DFT results

| compound | space group | case | functional | remark | result | measured |
|---|---|---|---|---|---|---|
| Mg3Ge2 (100) surface | No. 96 | 8.0 Å thin film | r2SCAN meta-GGA | doubtful | work function φ 3.83 eV | - |
| Ta3WRu2 | - | (101) film, parent-cubic {310} orientation, with a thickness of about 9 Å | optB88-vdW | - | work function φ 4.57 eV | - |
| CoAlGe | No. 129 | - | DFT-LDA | - | net spin moment 0.15 Bohr magnetons per atom | - |
| RuRh3 (100) surface | No. 139 | 9.4 Å thin film | r2SCAN meta-GGA | - | E_surf 2.80 J/m2 | - |
| KF (110) surface | No. 221 | 6.7 Å thin film | HLE17 | - | theoretical minimum vertical band gap 6.114 eV | bulk KF (rocksalt, Fm-3m): band gap = 10.9 eV (80 K, direct, Γ15(3/2)-Γ1 interband threshold, optical absorption) |
| tetragonal YNbO4 | I41/a | - | LAK | doubtful: it includes the strain energy of another functional's geometry | E_form -3.59 eV/atom | - |
| IrAs3 | No. 204 | Rh_{Ir}, sublattice concentration 1/8 | DFT (PBEsol) | - | substitution energy E_sub -0.11 eV | - |
| Ag2HgGeSSe3 (010) surface | No. 8 | 12.4 Å thin film | PET-MAD-S 1.6+D3(BJ) (machine-learned potential) | - | E_surf 0.46 J/m2 | - |